r²SCAN+rVV10 gives the band of the Si-H stretch of SiH bonded to Ge and two Si (one mode per cell) at the reacting site after the step SiH2Cl2(g) → SiHCl2* + H* (at two bonded surface atoms (bare Ge and bare Ge)) on otherwise hydrogen-terminated Si(110) surface (A_cell = 1.3 nm²) (remark: the product may have lower forms) a harmonic wavenumber of 2161 cm-1, an anharmonic wavenumber (Morse estimate) of 2082 cm-1 and a harmonic wavenumber with D in place of H of 1554 cm-1.
r²SCAN+rVV10 gives the band of the antisymmetric Si-O stretch of O bonded to two Si (one mode per cell) at the reacting site after the step O-H* + SiCl4 → O-SiCl3* + HCl on OH-terminated amorphous SiO2 (4.1 OH nm⁻²) (A_cell = 1.5 nm²) (remark: such values missed their lab check in r2SCAN+rVV10; one small patch, and a learned potential made the glass; the product may have lower forms) a harmonic wavenumber of 1162 cm-1 and a harmonic wavenumber with D in place of H of 1162 cm-1.